Calculated properties

With PET-OMAD-S (machine-learned potential), we obtain for Al2BAs3 (space group I-4m2) (at a pressure of 8 GPa) an atomic volume of 18.1 Å3/atom. With HSE, we obtain for SrCaWMoO8 (space group I-4) an atomic volume of 14.0 Å3/atom.